Computed values

PET-OMat-S (machine-learned potential) run on indium gallium nitride (InGa5N6) in R3, rhombohedral finished: formation energy per atom = -0.40 eV atom⁻¹